Q: What does PW91 give for CdZnSe2 [R3m] (+4.5% biaxial strain in the (0001) plane)?
A: The volume is 28.3 Å³/atom.

Task: estimate the HSE06@PBE result for Al3 As2 Sb1 [Imm2, no. 44] (+2% uniaxial strain along [010]).
Answer: computed energy band gap 1.54 eV

Q: What does PBE+D3(BJ) give for Mo1 Se2 Te2 W1 [P3m1, no. 156] (-0.8% uniaxial strain along [1-100])?
A: The lowest optical phonon frequency at Γ (imaginary shown as negative) is 29.00 cm-1.

Task: estimate the MACE-MPA-0 (machine-learned potential) result for Zr4C3N [R-3m].
Answer: formation enthalpy -1.13 eV/atom

Task: estimate the revTPSS result for Mn3Sn intermetallic [P6_3/mmc, no. 194] (no spin).
Answer: D(E) averaged from about 0.2 eV below to about 0.2 eV above EF 2.410 states/eV per atom and energy difference ΔE with respect to the ferromagnetically initialised state 343.1 meV per Mn atom

Task: estimate the revPBE result for Hf1 O8 Si1 Sn2 [Cmmm, no. 65].
Answer: hole eff. mass (directional harmonic avg.) 1.825 m0

Q: What does LDA give for SnS2 [I-42d]?
A: The a is 5.357 angstrom, the c-axis length is 10.43 angstrom, the ρ_calc is 4.055 g/cm3, the mean NN distance is 2.396 angstrom, the smallest first-neighbour distance of sulfur is 2.396 angstrom and the distance from sulfur to the furthest atom in its first coordination sphere is 2.396 angstrom.
Experiment gives SnS2 (α) a density of 4.5 g/cm³.

Task: estimate the PBEsol result for Si5C4Ge [I-4m2] (+0.5% uniaxial strain along [001]).
Answer: D(E) averaged from about 0.2 eV below to about 0.2 eV above EF 0.131 states/eV per atom, energy relative to the unstrained structure 0.292 meV/atom and σ (uniaxial, tension positive) 1.276 GPa

Task: estimate the PBE result for Ga2AsSb [P3m1].
Answer: formation enthalpy -0.22 eV/atom

Q: What does non-SCC DFTB (tight binding) give for boron nitride [F-43m, no. 216] (+2.4% uniaxial strain along [110])?
A: The energy relative to the unstrained structure is 6.939 meV/atom and the σ (uniaxial, tension positive) is 14.05 GPa.

Task: estimate the PBE+U result for europium rhodium arsenide (EuRhAs2) [Pnma, no. 62].
Answer: net spin moment 0.00 μB per atom

Task: estimate the LAK result for a freestanding sheet of titanium tin sulfide (TiSn2S6) (remark: doubtful: it includes the strain energy of another functional's geometry).
Answer: formation enthalpy -0.77 eV/atom

Q: What does PBE give for erbium orthovanadate [I-4m2, no. 119] (on the lattice of ErNbO4)?
A: The mean NN distance is 1.972 angstrom and the mean bond length between the V site and its 6 nearest neighbours is 1.971 angstrom.

Q: What does PBE give for iron gallium oxide (Fe2GaO4) [Imma, no. 74] (+1.2% biaxial strain in the (001) plane)?
A: The a is 5.903 angstrom, the b-axis length is 6.102 angstrom, the c-axis length is 8.401 angstrom, the ρ_calc is 5.387 g/cm3, the mean NN distance is 1.963 angstrom and the smallest first-neighbour distance of oxygen is 1.912 angstrom.

Task: estimate the GFN1-xTB (tight binding) result for As1 Ga3 P2 [P3m1, no. 156].
Answer: volume 23.0 Å³/atom

Task: estimate the GFN1-xTB (tight binding) result for wurtzite aluminum phosphide [P6_3mc, no. 186].
Answer: volume 21.5 Å³/atom